Computed values

Fe2C (Pnnm), (111) surface
functional: r2SCAN meta-GGA
work function: 4.93 eV

SrGeF6 (P42/m)
functional: r2SCAN meta-GGA
volume: 13.4 Å³/atom

Li2Zn11Ni9Mn2O24 (P-3m1)
functional: r2SCAN+U
density: 6.42 g/cm³
energy above competing phases: 76 meV/atom

TaAu12 (Im-3), (110) surface
functional: r2SCAN meta-GGA
surface energy: 0.91 J/m2

ScGe3 (Cmcm)
functional: DFT (PBEsol)
theoretical band gap: 0.00 eV

Ta9In3N4 (P6_3/mcm)
functional: r2SCAN meta-GGA
volume: 15.3 Å³/atom

Cu2MgGeO4 (P2/m)
functional: HSE06 hybrid DFT
energy of formation: -1.55 eV/atom

Zn4PS2Br (I-42m)
functional: DD-r2SCANH with spin-orbit coupling
excess of the least direct gap over the band gap by DD-r2SCANH: 0.00 eV

ordered ZnTe0.5Se0.5 (R3m)
functional: r2SCAN meta-GGA
volume: 25.6 Å³/atom

Ca2CuGa3P4 (R3m)
functional: r2SCAN meta-GGA
volume: 20.2 Å³/atom

Sr3AsI3 (I4_132)
functional: r2SCAN meta-GGA
volume: 40.2 Å³/atom

Ba3ZnO4 (P4/mmm), O(i)
functional: r2SCAN meta-GGA
binding energy of one added O atom: 0.76 eV
volume that one added O atom takes up: 10.8 Å³
change of the cell's net moment with one O atom added: 0.00 μB

Er5Rh2B8 (Immm)
functional: r2SCAN meta-GGA
volume: 12.9 Å³/atom

MgZnSn2Sb4 (I-42m)
functional: HSE06 hybrid DFT
theoretical band gap: 0.21 eV

CaSnF6 (P2_1/c), (001) surface
functional: band alignment (HSE06, as a correction to r2SCAN+rVV10)
limiting barrier from CdTe by HSE06: 0.25 eV
barrier for holes from CdTe by HSE06 at the most stable face: 6.08 eV
barrier for electrons from CdTe by HSE06 at the most stable face: 0.25 eV

LaAcGaN3 (C2/c), (010) surface
functional: r2SCAN+rVV10
remark: about 1.3 eV more on a face of like energy
semilocal ionisation energy: 2.32 eV
semilocal electron affinity: 0.25 eV

Ni2Ga2Al (P-3m1)
functional: DFT (PBEsol)
density: 7.01 g/cm³
energy above competing phases: -7 meV/atom
states at Fermi level: 0.27 per eV per atom

YGeTe (P4/nmm)
functional: r2SCAN meta-GGA
net moment: 0.00 μB/atom

Th2Bi (I4/mmm), (001) surface
functional: r2SCAN+rVV10
work function: 2.93 eV

ErAu3 (Pmmn)
functional: r2SCAN meta-GGA
shear modulus: 33 GPa
Young's modulus: 91 GPa

Ca3Ag2Al7 (R-3m)
functional: r2SCAN meta-GGA
density: 3.60 g/cm³
energy above competing phases: -6 meV/atom
cohesive energy: 3.43 eV/atom
states at Fermi level: 0.38 per eV per atom

AcAu (Cmcm)
functional: r2SCAN meta-GGA
density: 11.49 g/cm³
cohesive energy: 4.37 eV/atom
states at Fermi level: 0.606 per eV per atom

Co5ZnB2 (I4/mcm)
functional: r2SCAN meta-GGA
energy of formation: -0.02 eV/atom

Be3TeSe2 (I-4m2)
functional: r2SCAN+rVV10
density: 4.60 g/cm³
cohesive energy: 4.01 eV/atom

PbLa2S4 (I-42d), (211) surface
functional: r2SCAN meta-GGA
surface energy: 0.62 J/m2

V9Hg2B16 (Immm)
functional: r2SCAN meta-GGA
elongation of the equilibrium shape: 1.01
flatness of the equilibrium shape: 4.44
share of the equilibrium shape on its main form of face: 68 %
mean surface energy of the equilibrium shape: 1.05 J/m²
formation energy of a 5 nm particle: -0.549 eV per atom
sphericity of the equilibrium shape: 0.64

Au4PaSb3P8F48 (P-1)
functional: HSE06+D3
energy of formation: -2.44 eV/atom

ScAuGe (P6_3mc)
functional: r2SCAN meta-GGA
bulk modulus: 112 GPa

Cu7V12O33 (P-1)
functional: r2SCAN+U
energy of formation: -1.97 eV/atom

Li2MgHf2N4 (R-3m)
functional: HSE06 hybrid DFT
theoretical band gap: 2.55 eV

Lu6Ta3C8 (P-31m)
functional: r2SCAN meta-GGA
remark: the magnetic order is undecided
net moment: 0.05 μB/atom

rutile SnO2 (P4_2/mnm)
functional: HSE06 hybrid DFT
theoretical least direct gap: 2.84 eV
theoretical band gap with spin-orbit coupling: 2.84 eV
lab value: band gap = 3.6 eV (tetragonal), band gap = 3.5 eV (approximate)